AMSET without the carriers' screening of phonons (r²SCAN's bands fitted to HSE06's, with spin-orbit coupling) predicts that TlCu3S2 (space group P21/c) has a ratio of POP to total scattering rate for holes in the pristine crystal at T = 900 K of 97 %, an AMSET peak σS² along the most favorable axis divided by σS² along the least favorable axis at equal p-type doping and 900 K of 15.6, a doping-optimised p-type AMSET power factor along the most favourable axis at 900 K of 15.2 μW/(cm K²), an electrical conductivity σ computed with AMSET for 10¹⁹ cm⁻³ hole doping at 900 K of 3 S/cm and a hole mobility at p = 10¹⁹ cm⁻³ and 900 K (AMSET) of 2 cm2/V·s.

AMSET without the carriers' screening of phonons (r²SCAN's bands fitted to HSE06's, with spin-orbit coupling) gives Cu2ZnSiTe4 (space group I-4) (temperature: 900, bands: hse06, carriers: holes, doping: 19) a ratio of POP to total scattering rate for holes in the pristine crystal at T = 900 K of 85 %, a 1/τ_POP (holes, pure crystal, 900 K) of 44.3 per ps and an AMSET thermopower at 900 K for 10¹⁹ cm⁻³ hole doping of 409 μV K⁻¹.

AMSET without the carriers' screening of phonons (r²SCAN's bands fitted to HSE06's, with spin-orbit coupling) gives Al2GeS (space group I-42d, No. 122) a ratio of POP to total scattering rate for holes in the pristine crystal at T = 900 K of 89 %, an AMSET peak σS² along the most favorable axis divided by σS² along the least favorable axis at equal p-type doping and 900 K of 1.2, a doping-optimised p-type AMSET power factor along the most favourable axis at 900 K of 43.7 μW/(cm K²), an electrical conductivity σ computed with AMSET for 10¹⁹ cm⁻³ hole doping at 900 K of 9 S/cm and a hole mobility at p = 10¹⁹ cm⁻³ and 900 K (AMSET) of 6 cm2/V·s.

AMSET without the carriers' screening of phonons (r²SCAN's bands fitted to HSE06's, with spin-orbit coupling) gives YPS (space group Pnma) a ratio of POP to total scattering rate for holes in the pristine crystal at T = 900 K of 87 %, an AMSET peak σS² along the most favorable axis divided by σS² along the least favorable axis at equal p-type doping and 900 K of 5.8, a doping-optimised p-type AMSET power factor along the most favourable axis at 900 K of 17.1 μW/(cm K²), an electrical conductivity σ computed with AMSET for 10¹⁹ cm⁻³ hole doping at 900 K of 6 S/cm and a hole mobility at p = 10¹⁹ cm⁻³ and 900 K (AMSET) of 3 cm2/V·s.

AMSET without the carriers' screening of phonons (r²SCAN's bands fitted to HSE06's, with spin-orbit coupling) gives ordered Hg0.5Zn0.5Te (space group Pna21, No. 33) a ratio of POP to total scattering rate for holes in the pristine crystal at T = 900 K of 93 %, an AMSET peak σS² along the most favorable axis divided by σS² along the least favorable axis at equal p-type doping and 900 K of 1.2, a doping-optimised p-type AMSET power factor along the most favourable axis at 900 K of 12.0 μW/(cm K²), an electrical conductivity σ computed with AMSET for 10¹⁹ cm⁻³ hole doping at 900 K of 20 S/cm and a hole mobility at p = 10¹⁹ cm⁻³ and 900 K (AMSET) of 13 cm2/V·s.

AMSET without the carriers' screening of phonons (r²SCAN's bands fitted to HSE06's, with spin-orbit coupling) gives half-Heusler CoTiSb (space group F-43m, No. 216) a ratio of POP to total scattering rate for holes in the pristine crystal at T = 900 K of 86 %, an AMSET peak σS² along the most favorable axis divided by σS² along the least favorable axis at equal p-type doping and 900 K of 1.0, a doping-optimised p-type AMSET power factor along the most favourable axis at 900 K of 64.3 μW/(cm K²), an electrical conductivity σ computed with AMSET for 10¹⁹ cm⁻³ hole doping at 900 K of 15 S/cm and a hole mobility at p = 10¹⁹ cm⁻³ and 900 K (AMSET) of 9 cm2/V·s.

AMSET without the carriers' screening of phonons (r²SCAN's bands fitted to HSE06's, with spin-orbit coupling) predicts that ordered Mg0.2Zn0.8O (space group P3m1, No. 156) has a ratio of POP to total scattering rate for holes in the pristine crystal at T = 900 K of 91 %, an AMSET peak σS² along the most favorable axis divided by σS² along the least favorable axis at equal p-type doping and 900 K of 43.9, a doping-optimised p-type AMSET power factor along the most favourable axis at 900 K of 6.4 μW/(cm K²), an electrical conductivity σ computed with AMSET for 10¹⁹ cm⁻³ hole doping at 900 K of 2 S/cm and a hole mobility at p = 10¹⁹ cm⁻³ and 900 K (AMSET) of 1 cm2/V·s.

AMSET without the carriers' screening of phonons (r²SCAN's bands fitted to HSE06's, with spin-orbit coupling) predicts that Bi2SeS2 (space group R3m, No. 160) has a ratio of POP to total scattering rate for holes in the pristine crystal at T = 900 K of 91 %, an AMSET peak σS² along the most favorable axis divided by σS² along the least favorable axis at equal p-type doping and 900 K of 1.3, a doping-optimised p-type AMSET power factor along the most favourable axis at 900 K of 14.2 μW/(cm K²), an electrical conductivity σ computed with AMSET for 10¹⁹ cm⁻³ hole doping at 900 K of 17 S/cm and a hole mobility at p = 10¹⁹ cm⁻³ and 900 K (AMSET) of 8 cm2/V·s.